Computed values

H2 P1 Rb2 (#8); an optimally tuned hybrid (PBE-based, with a spin-orbit correction); calculated excess of the least direct gap over the band gap, by the optimally tuned hybrid: 0.00 eV
Li3 O4 V1 (#31); an optimally tuned hybrid (PBE-based); calculated excess of the least direct gap over the band gap, by the optimally tuned hybrid: 0.07 eV; tuned share of exact exchange at short range: 25.9 %; spread of the Wannier function that it's tuned on: 1.00 Å²
Ba2 O6 Pb1 Ti1 (#225); an optimally tuned hybrid (PBE-based, with a spin-orbit correction); calculated excess of the least direct gap over the band gap, by the optimally tuned hybrid: 0.06 eV
In1 N1 Se2 Th1 (#11); an optimally tuned hybrid (PBE-based, with a spin-orbit correction); calculated excess of the least direct gap over the band gap, by the optimally tuned hybrid: 0.00 eV
Al1 Li1 O10 Si4 (#3); an optimally tuned hybrid (PBE-based); calculated excess of the least direct gap over the band gap, by the optimally tuned hybrid: 0.19 eV; tuned share of exact exchange at short range: 40.4 %; spread of the Wannier function that it's tuned on: 0.81 Å²
K2ZrSiO5 (P63/mmc); an optimally tuned hybrid (PBE-based, with a spin-orbit correction); calculated excess of the least direct gap over the band gap, by the optimally tuned hybrid: 0.00 eV
Ca2 H5 Rh1 (#129); an optimally tuned hybrid (PBE-based, with a spin-orbit correction); calculated excess of the least direct gap over the band gap, by the optimally tuned hybrid: 0.00 eV
Cu1 Li1 O2 (#12); an optimally tuned hybrid (PBE-based, with a spin-orbit correction); calculated excess of the least direct gap over the band gap, by the optimally tuned hybrid: 0.49 eV